DFT results

NaTbSi2O6 (P-1, #2); HSE; calculated density 3.90 g/cm³; energy relative to the most stable decomposition products -4 meV per atom
BaAu2S2 (I41/amd, #141); r²SCAN; calculated density 7.30 g/cm³; energy relative to the most stable decomposition products -59 meV per atom; E_coh 4.06 eV atom⁻¹
Cr (Im-3m, #229), NSP calculation; r²SCAN; calculated density 7.62 g/cm³; E_coh 3.21 eV atom⁻¹; DOS at EF 0.583 per eV per atom; vs lab value: Cr (Im-3m): density = 7.1 g/cm³ (given as specific gravity), cohesive energy = 4.11 eV per atom (sublimation energy)
FeNi15Sb4 (P4/mmm, #123); r²SCAN; calculated density 9.65 g/cm³; energy relative to the most stable decomposition products 41 meV per atom; E_coh 4.32 eV atom⁻¹; DOS at EF 0.88 per eV per atom